| crystal | symmetry | method | remark | energy of mixing from K3OI and Cs3OI in the Pm-3m structure [meV/atom] |
|---|---|---|---|---|
| CsK2OI | P4/mmm, No. 123 | TM | doubtful: the cell and its end members may not have kept one structure | 28.72 |
| Cs2KOI | P4/mmm, No. 123 | r²SCAN+D4 | doubtful: the cell and its end members may not have kept one structure | 17.90 |